| compound | space group | case | method | remark | result |
|---|---|---|---|---|---|
| α-cristobalite SiO2(101) with 4.9 Q3 silanols (single Si-OH) per nm² | - | reaction O-H* + Mn(iPr-amd)2 → O-Mn(iPr-amd)* + HiPr-amd (first ligand exchange; iPr-amd = N,N'-diisopropylacetamidinato), 1.63 nm² supercell | transition-state theory on rev-vdW-DF2//r²SCAN+rVV10 | r2SCAN+rVV10 missed its lab check on barriers; a lower path may exist; a second program differs on some of this step's energies; the products lie above the transition state | log k (base 10, s⁻¹) referenced to the adsorbed state, T = 100 °C 11.0; log k (base 10, s⁻¹) referenced to the adsorbed state, T = 200 °C 11.4; log k (base 10, s⁻¹) referenced to the adsorbed state, T = 300 °C 11.6; log k (base 10, s⁻¹) referenced to the adsorbed state, T = 400 °C 11.8 |
| rutile GeO2 | P42/mnm | Ga on Ge's site next to N on O's site, charge +4, C1 symmetry, further mode above the host's phonon bands: the highest of 3, largest on an O with 3 Ge as neighbours | DFT-r2SCAN | - | wave number within the harmonic approximation 907 1/cm |
| tetragonal Ru2Al3 | I4/mmm | vacancy-mediated migration of Mg, replacing aluminum, with an aluminum-site vacancy as its partner | optB86b-vdW on r²SCAN geometries | not checked against measurements | solute–vacancy binding enthalpy at 0 K (positive when the pair is bound) 0.12 eV |
| wurtzite GaN | P6_3mc | F–Mn complex (F_N–Mn_Ga), total magnetic moment 4 μB for q = 0 and 5 μB for q = -1 | DD-r²SCAN | one charge is never the lowest (negative U); may be a broken-symmetry spin state; it has rearranged away from the named sites | acceptor ionization energy (-1/0) 3.19 eV; transition level ε(-1/0) measured down from the CBM 0.50 eV |
| amorphous Ga-Zn oxide (Ga:Zn = 1:1) | - | O atom (bonded to 1 Ga and 2 Zn; 3.71 Å from the defect) at interstitial H (charge -1; as H on metal; nearest metals Zn at 1.7 Å, Zn at 1.7 Å, Zn at 3.2 Å, Ga at 3.3 Å and Ga at 3.3 Å) | HSE06 on r²SCAN geometries | such values missed their lab check; a learned potential made the glass; usually not the lowest form at this charge | ¹⁷O quadrupolar coupling constant C_Q 5.85 MHz |
| monoclinic ZrO2 | P2_1/c | Al–La complex (Al_Zr–La_Zr), charge -1, spin 1/2, about C1 symmetry, nucleus: La with 7 O at 2.24 to 2.52 Å, part of the defect, 2.5 Å from the atom with the most spin | r²SCAN on HSE06 geometries | this charge is never the stable one; the isotropic part lacks core polarization | isotropic HFCC for lanthanum-139 90.5 MHz; ¹³⁹La dipolar hyperfine term A_dip (A∥ = A_iso + 2A_dip) 20.7 MHz |
| reaction AlH3(N(CH3)3)* → AlH2(N(CH3)3)* + H* on Al-terminated Al3Ta(110) precovered with 17.9 Ta per nm² | - | supercell area of 1.4 nm² | harmonic transition-state theory on rev-vdW-DF2 | this method missed its lab check on clean surfaces' barriers; a bond is so stretched that an adsorbate may be little more than its pieces; an adsorbed state may be short-lived; it may split as it lands; no saddle, as the path falls straight to the products; may be too fast, as any rise to the separated fragments isn't counted | log10 kf(200 °C) in s⁻¹ 12.0; log10 kf(300 °C) in s⁻¹ 12.2; log10 kf(400 °C) in s⁻¹ 12.3 |
| gaseous WO2Br | - | name: bromodioxotungsten | G0W0@ωB97X-D3(BJ)//ωB97X-D3(BJ) | not checked against measurements | EB of occupied level 1 (numbered from the HOMO, degenerate levels grouped) 9.9 eV; EB of occupied level 2 (numbered from the HOMO, degenerate levels grouped) 11.7 eV; EB of occupied level 3 (numbered from the HOMO, degenerate levels grouped) 12.0 eV; EB of occupied level 4 (numbered from the HOMO, degenerate levels grouped) 12.0 eV; EB of occupied level 5 (numbered from the HOMO, degenerate levels grouped) 12.4 eV; EB of occupied level 6 (numbered from the HOMO, degenerate levels grouped) 12.6 eV |